Computed values

* zircon-type scandium orthoarsenate [I4_1/amd]: r²SCAN Sc RMS displacement per axis at 0 K 0.041 Å, As RMS displacement per axis at 0 K 0.033 Å, O RMS displacement per axis at 0 K 0.058 Å